Computed values

1. Fr2AgAlCl6 [Fm-3m]: r2SCAN + spin-orbit coupling valence-band spin splitting Δv 0.00 meV, coefficient α of the SOC-induced valence-band spin splitting 0.00 eV Å, spin splitting of the conduction band 0.00 meV, spin-splitting strength α in the conduction band 0.00 eV Å